Computed values

- Pb2BiTaO6 (Amm2), -0.75% biaxial strain in the (001) plane: DFT-PBEsol longest distance from Ta to its first shell of neighbours 1.908 Å, strain normal to the (001) plane 1.360 %
- Ta10Ge3Si3 (Fmm2), +3% uniaxial strain along [001]: DFT-PBE longest distance from Ta to its first shell of neighbours 3.552 Å, mean transverse strain -0.750 %
- TaNb5Mo6Al4 (C2), +2.4% biaxial strain in the (001) plane: DFT-r2SCAN longest distance from Ta to its first shell of neighbours 3.211 Å, strain normal to the (001) plane -1.408 %
- Ta3Mo5 (Pmmm), +1.5% biaxial strain in the (010) plane: DFT-r2SCAN longest distance from Ta to its first shell of neighbours 3.256 Å, strain normal to the (010) plane -1.429 %
- orthorhombic TaNbO$_{5}$ (Pmc2$_{1}$), -0.75% uniaxial strain along [010]: DFT-PBE longest distance from Ta to its first shell of neighbours 2.076 Å, mean transverse strain 0.125 %
- orthorhombic ScPb$_{2}$TaO$_{6}$ (Amm2), -1% uniaxial strain along [001]: DFT-PBEsol longest distance from Ta to its first shell of neighbours 1.962 Å, mean transverse strain 0.222 %
- orthorhombic TaNb$_{3}$AsP$_{3}$ (Pmm2), +0.75% uniaxial strain along [100]: DFT-PBEsol longest distance from Ta to its first shell of neighbours 2.543 Å, mean transverse strain -0.235 %
- orthorhombic TaTi$_{3}$Si$_{2}$Ge$_{2}$ (Pmmm), -3% biaxial strain in the (100) plane: DFT-PBE longest distance from Ta to its first shell of neighbours 2.911 Å, strain normal to the (100) plane 3.021 %
- Ta3W2C5 (C2/m), -4.5% biaxial strain in the (001) plane: DFT-PBEsol longest distance from Ta to its first shell of neighbours 2.237 Å, strain normal to the (001) plane 3.600 %
- monoclinic TaNbN (Cm), -0.8% uniaxial strain along [100]: DFT-r2SCAN longest distance from Ta to its first shell of neighbours 2.161 Å, mean transverse strain 0.236 %
- orthorhombic TaNbNi$_{6}$ (Pmm2), -0.75% biaxial strain in the (100) plane: DFT-PBE longest distance from Ta to its first shell of neighbours 2.629 Å, strain normal to the (100) plane 0.586 %
- monoclinic Ta$_{3}$NbO$_{10}$ (Pm), +3.6% biaxial strain in the (001) plane: DFT (LDA) longest distance from Ta to its first shell of neighbours 2.020 Å, strain normal to the (001) plane 0.577 %